Computed values

r2SCAN with HSE06 band edges predicts that a Pt atom occupying an Al lattice site in Al₇GaN₈ [Cm] (ordered compound, not a random alloy, Wyckoff site 2a, 4 × N at d_avg = 1.90 Å) (remark: spin-orbit coupling matters here, and is left out; less sure for a partly filled d or f shell; the host's gap may be too narrow) has an ε(+/2+) − E_v of 0.71 eV, an E_c − ε(+/2+) of 4.52 eV, an ε(0/+) − E_v of 1.66 eV, an E_c − ε(0/+) of 3.57 eV, an ε(-/0) − E_v of 2.92 eV and an E_c − ε(-/0) of 2.31 eV.
TASK on r2SCAN+rVV10 geometries predicts that a ferroelectric Pca2_1 Hf₀.₅Zr₀.₅O₂(001) film sandwiched between W(110) electrodes under short-circuit conditions (t = 8 cation layers, cation-ordered, W (bcc) strained to lattice-match the film, abrupt monodomain model, P = 0 for cubic fluorite, upper interface with Y on every outermost cation site and 1/2 V_O per site, P up (toward the upper interface)) (remark: not checked against measurements) has an out-of-plane electric field in the film (negative when opposite to the polarization) of -2.8 MV/cm.
HSE06 gives GaN (wurtzite), Zn content 4.17% and Zr content 4.17% of cation sites (cell and ions relaxed to zero stress, single Ga₄₄Zn₂Zr₂N₄₈ SQS cell) (remark: not checked against measurements) an electromechanical coupling coefficient k_t² of 2.2 %.
rev-vdW-DF2 predicts that CuH* + H* → Cu* + H₂* on Cu(111) (remark: this method puts whole depositions too far uphill) has a ΔE_r (each adsorbed species calculated separately) of 0.14 eV.
rev-vdW-DF2 gives solid Al(C3H9As)Cl3 (C3H9As has SMILES C[As](C)C) (molecular crystal, sp. gr. P21/m, Z(primitive) = 2, assumed isotypic with the Ga analogue) (remark: this method missed its lab check on differences between like compounds; probably too high, as the crystal has no thermal expansion or disorder) a ΔS_sub(298 K, 1 bar) of 212 J/(mol K).
r2SCAN gives Ca-substituted wurtzite ZnO (4.17% cation-site substitution) (cell and ions relaxed to zero stress, single Zn₄₆Ca₂O₄₈ SQS cell) (remark: the same calculation in r2SCAN+rVV10 missed its lab check) an ε_∞,⊥ of 4.25 and an electronic contribution-only relative permittivity ε_∞,33, 3 ∥ c of 4.30.
r2SCAN with semicore states gives an O atom (bonded to 2 In, 1 Ga and 1 Zn at 1.96 to 2.14 Å) in a-In–Ga–Zn–O with cation ratio In:Ga:Zn = 4:2:3 (quenched structure 6, no defects) (remark: such values missed their lab check; a learned potential made the glass) a ¹⁷O NMR quadrupolar coupling parameter C_Q of 1.83 MHz.
HSE06 gives interstitial vanadium in c-Si a distance between V and its nearest neighbor Si in the +2 charge state of 2.47 Å, a distance between V and its nearest neighbor Si in the +1 charge state of 2.47 Å and a distance between V and its nearest neighbor Si in the 0 charge state of 2.36 Å.
r2SCAN on HSE06 geometries gives Ti on Hf's site next to a vacancy of O in monoclinic HfO2 [P21/c] (charge 0, spin 1, on the O site with 3 Hf at a mean 2.08 Å, about C1 symmetry, nucleus: Ti with 6 O at 2.04 to 2.26 Å, part of the defect and with the most spin) (remark: transition-metal guests' couplings missed their lab check; much of the isotropic part may be the PAW potential's error; the orbital term is left out, and may be large; in a test radical the isotropic part was over 25% off the all-electron value) an A_iso(⁴⁷Ti) of -4.81 MHz.
PBEsol predicts that an anatase TiO₂ supercell of 8 formula units containing 1 substitutional Mg (Ti site) and 1 interstitial Mg (lowest-energy configuration found, zero stress, space group P1, axes of the ideal anatase cell with a ≤ b) (remark: not checked against measurements; includes local shifts around the defects) has a site-averaged Ti polar displacement δ_a of 0.025 Å, an average polar displacement of Ti along b of 0.014 Å and an average polar shift of Ti in the c direction of 0.011 Å.
r2SCAN gives interstitial W in theta-Al₂O₃ (at the global minimum of its migration energy profile) (remark: a rival form or path lies close; not checked against measurements) an Ω_rel for q = +2 with E_F at the valence-band maximum of 22.0 Å³ and a relaxation volume in charge state +2 with the Fermi level at the conduction band minimum of 36.4 Å³.
HSE06 (partly with r2SCAN force constants) + T-matrix and Boltzmann transport gives a C atom occupying a B lattice site in BN [F4̄3m] (q = -1, C relaxed off-site, no electron–phonon scattering, defect density 1e20 cm⁻³) (remark: the same calculation in r2SCAN missed its lab check on dopants that give free carriers; the defect's scattering is probably a little low) a phonon thermal conductivity at 300 K with mean free paths limited to 20 nm by boundary scattering of 58.4 W/m-K, a phonon thermal conductivity at 300 K with mean free paths limited to 100 nm by boundary scattering of 146 W/m-K and a phonon thermal conductivity at 300 K with mean free paths limited to 1000 nm by boundary scattering of 292 W/m-K.
r2SCAN-D4//ωB97X-D3(BJ) gives the gas-phase dissociation AlCl2(StBu) → AlCl2 + StBu (remark: not checked against measurements) a bond dissociation energy at 0 K of 3.68 eV.
RPBE + transition-state theory with r2SCAN vibrations gives Hf₂Si [I4/mcm] (Hf excess of 0.2 at.%) (remark: the same calculation in r2SCAN missed its lab check on diffusion in compounds; a lower path may exist) a diffusion activation energy Q in the c direction at 300 °C for net transport of entire formula units (not tracer diffusion) of 2.31 eV, a log10[D_f.u. (cm² s⁻¹)] for net mass transport, not tracer diffusion, at 100 °C, ∥ c of -34.4, a log10[D_f.u. (cm² s⁻¹)] for net mass transport, not tracer diffusion, at 300 °C, ∥ c of -23.5 and a log10[D_f.u. (cm² s⁻¹)] for net mass transport, not tracer diffusion, at 400 °C, ∥ c of -20.5.
scalar-relativistic PBE0 gives a two-atom system of uncharged Rh and Os in free space (lowest potential curve found, separated-atom asymptote set to zero) (remark: not checked against measurements; lacks spin-orbit coupling, which matters here) an interatomic potential energy U(r) at r = 1.1 Å of 142.7 eV, an interatomic potential energy U(r) at r = 1.2 Å of 84.90 eV, an interatomic potential energy U(r) at r = 1.3 Å of 49.61 eV, an interatomic potential energy U(r) at r = 1.4 Å of 28.13 eV, an interatomic potential energy U(r) at r = 1.5 Å of 15.20 eV and an interatomic potential energy U(r) at r = 1.6 Å of 7.556 eV.
optB88-vdW//rev-vdW-DF2 predicts that the loss of one F atom from adsorbed Zn(C₂H₅)₂F to the Ru(0001) surface, leaving Zn(C₂H₅)₂* and F* (remark: the same calculation in rev-vdW-DF2 missed its lab check; only an estimate, as no saddle converged; a reactant or product has no intact minimum; further bonds break past the saddle) has an activation energy from the adsorbed reactant of 0.07 eV.